Simulation summary

* amorphous InGaZnO$_4$ with a low mass density of 4.75 g cm⁻³, In atom (bonded to 5 O at 2.02 to 2.38 Å), defect-free quenched configuration #3: HSE06 on r2SCAN geometries (remark: such values missed their lab check, which had only other elements; a learned potential made the glass) ¹¹⁵In quadrupolar coupling constant C_Q -387 MHz
* α-quartz SiO2 (space group P3221), Os on Si's site, net spin 1 μB at charge +1 and 0 μB at charge 0: r2SCAN meta-GGA (remark: the spin is unsure; such values missed their lab check) lattice relaxation energy in charge state +1, starting from the relaxed structure of charge state 0 1.06 eV, dimensionless Huang–Rhys coupling constant S for the defect relaxing in charge state +1 from its charge 0 geometry 35, ħΩ (charge +1, +1/0 configuration coordinate) 22 meV, lattice relaxation energy in charge state 0, starting from the relaxed structure of charge state +1 1.10 eV, dimensionless Huang–Rhys coupling constant S for the defect relaxing in charge state 0 from its charge +1 geometry 30, ħΩ (charge 0, +1/0 configuration coordinate) 28 meV